* polar orthorhombic (Pca21) HfO2 with La on 12.5% of the cation sites and compensating vacancies on 3.12% of the O sites, (001) film at 0% biaxial strain, one quasi-random Hf28La4O62 cell: r²SCAN (remark: not checked against measurements) unit-cell parameter a 5.289 Å, unit-cell edge b 5.107 Å, cell length c 5.157 Å